Computed values

Calculations on Ag3AuO6 (P1) with SevenNet-l3i5 (machine-learned potential) yield a GH of 28.06 GPa, an aggregate Young's modulus Y (VRH) of 73.33 GPa, a highest Gamma-point phonon wavenumber of the calculated cell of 546.9 cm-1, a mixing energy relative to Ag2O3 and Au2O3 in the Fdd2 structure of -13.20 meV per atom, a Poisson's ratio (Voigt–Reuss–Hill average) of 0.306 and a polycrystalline longitudinal elastic wave velocity vl of 3.652 km/s.